Computed values

Task: estimate the LDA result for ordered HfTa₁.₅Nb₀.₅C₃ (Pm).
Answer: N(E) within ~0.4 eV of EF 0.287 states/eV per atom

Task: estimate the PBEsol result for PtNiSi₂ (Pmc2₁) (-2% biaxial strain in the (010) plane).
Answer: N(E) within ~0.2 eV of EF 0.261 states/eV per atom

Task: estimate the LAK result for SiC₇ (P-43m).
Answer: hole effective mass (harmonic mean over directions) 0.393 m_e

Q: What does PET-OMAD-S (machine-learned potential) give for YNi₄B (P6/mmm) (+3.6% biaxial strain in the (10-10) plane, other dimensions held)?
A: The E(ε) − E(0) is 34.58 meV per atom and the ⟨σ∥⟩ (tension positive) is 11.79 GPa.

Task: estimate the SevenNet-l3i5 (machine-learned potential) result for CdCuO₂ (P-4m2).
Answer: volume per atom 12.3 Å³/atom

Task: estimate the GFN1-xTB (tight binding) result for B3N2P (Cm) (+1.2% uniaxial strain along [010]) (remark: doubtful).
Answer: conduction-band effective mass 1.98 m_e

Q: What does PET-OMat-S (machine-learned potential) give for Mg₄N (Pm-3m)?
A: The volume per atom is 17.2 Å³/atom.

Q: What does Stillinger-Weber (force field) give for ordered ZnS₀.₆₂₅Se₀.₃₇₅ (P3m1)?
A: The Voigt–Reuss–Hill shear modulus is 31.66 GPa, the Hill-averaged Young's modulus is 84.48 GPa, the elastic constant C11 is 123.5 GPa, the elastic constant C12 is 63.56 GPa, the elastic constant C13 is 61.99 GPa and the elastic constant C33 is 143.1 GPa.

Q: What does r2SCAN give for K2AuYCl6 (Fm-3m)?
A: The volumetric mass density is 3.207 g/cc, the average nearest-neighbor distance is 2.848 Å, the a-axis lattice constant is 10.61 Å and the mean Y-site bond distance (CN = 6) is 2.612 Å.

Q: What does HSE06@PBE give for Zn₃S₂Se (P3m1)?
A: The calculated lowest direct band-gap energy E_dir is 2.445 eV.

Task: estimate the PBEsol result for Ge3Si5 (Pmm2) (+3% biaxial strain in the (001) plane).
Answer: volume per atom 21.8 Å³/atom

Task: estimate the LDA result for Cd₂VAsO₇ (Cm).
Answer: volume per atom 13.4 Å³/atom